DFT results

Crystal	Symmetry	Case	Functional	Remark	Electron effective mass [m₀]
CaTa2O6	#136	-	PBE	doubtful	2.51
In2Ga3N5	C2	-2% uniaxial strain along [010]	LDA	-	0.08